Formula & Case & Functional & Remark & Reaction enthalpy at 298 K [eV] \\
\hline
reaction Ni(acac)2(g) + 1/3 Si3H8(g) → NiSi(s) + 2 Hacac(g) + 1/3 H2(g) & Hacac: acetylacetone (enol), acac: acetylacetonate & ωB97M-V with measured sublimation enthalpies and rev-vdW-DF2's formation energy of the solid & this method missed its lab check & -1.90 \\
reaction 1/2 [Cu(iPr-amd)]2(g) + 1/2 H2O2(g) → Cu(s) + CH3CH(CH3)NC(CH3)NC(CH3)CH3(g) + H2O(g) & iPr-amd: N,N'-diisopropylacetamidinate & ωB97M(2) with measured sublimation enthalpies & the same calculation in ωB97M-V missed its lab check & -0.94 \\
reaction Co(iPr-dad)2(g) + 2 SiH4(g) → CoSi2(s) + 2 iPr-dad(g) + 4 H2(g) & iPr-dad: 1,4-diisopropyl-1,4-diazabutadiene & ωB97M-V with measured sublimation enthalpies and rev-vdW-DF2's formation energy of the solid & this method missed its lab check & -1.30 \\
reaction Mo((CH3)3CN)2Cl2(g) + 2 Al(CH3)3(g) → Mo(s) + 2 Al(CH3)2Cl(g) + 2 CH3C(CH2)CH3(g) + 1/2 HCN(g) + 3/4 H2(g) + 3/4 N2(g) + 3/2 CH4(g) & - & ωB97M-V with measured sublimation enthalpies & this method missed its lab check & -1.67 \\
reaction Ni(tmeda)Cl2(g) + HCHO(g) → Ni(s) + tmeda(g) + CO(g) + 2 HCl(g) & tmeda: tetramethylethylenediamine & CCSD(T) with measured sublimation enthalpies & - & 1.47 \\
reaction 3 Mo(N(CH3)2)4(g) + SiH3N(CH3)2(g) → Mo3Si(s) + 8 HN(CH3)2(g) + 5 CH3NCH2(g) & - & ωB97M-V with measured sublimation enthalpies and rev-vdW-DF2's formation energy of the solid & this method missed its lab check & -2.99 \\
the reaction Ti(N(CH3)2)4(g) + SiH3N(CH3)2(g) → TiSi(s) + HN(CH3)2(g) + 4 CH3NCH2(g) + 3 H2(g) & - & ωB97M(2) with measured sublimation enthalpies and rev-vdW-DF2's formation energy of the solid & the same calculation in ωB97M-V missed its lab check & 4.38 \\
reaction Ir(CH2CHCHCH2)Cp(g) → Ir(s) + 9/2 C2H2(g) + H2(g) & - & ωB97M-V with measured sublimation enthalpies & this method missed its lab check & 8.25 \\
reaction Ti(N(CH3)2)4(g) + 2 SiH3Cl(g) → TiSi2(s) + 2 HN(CH3)2(g) + 2 CH3NCH2(g) + 2 H2(g) + 2 HCl(g) & - & ωB97M-V with measured sublimation enthalpies and rev-vdW-DF2's formation energy of the solid & this method missed its lab check & 2.71 \\
reaction Pt(MeCp)(CH3)3(g) + 26 O3(g) → Pt(s) + 9 CO2(g) + 26 O2(g) + 8 H2O(g) & - & ωB97M-V with measured sublimation enthalpies & this method missed its lab check & -107.04 \\
reaction Ru(hfac)2(CO)2(g) + 5/2 CH3OH(g) + 6 O2(g) → Ru(s) + 6 CO2(g) + 17/2 CO(g) + 12 HF(g) & hfac: hexafluoroacetylacetonate & ωB97M-V with measured sublimation enthalpies & this method missed its lab check & -24.81 \\
reaction Co(Me-amd)2(g) → Co(s) + C2H4(g) + C2H2(g) + 4 HCN(g) + 4 H2(g) & Me-amd: N,N'-dimethylacetamidinate & ωB97M-V with measured sublimation enthalpies & this method missed its lab check & 7.37 \\
reaction WCl$_6$(gas) + 3/2 N$_2$H$_4$(gas) ⟶ W(solid) + 3/2 N$_2$(gas) + 6 HCl(gas) & - & ωB97M(2) with measured sublimation enthalpies & the same calculation in ωB97M-V missed its lab check & -1.15 \\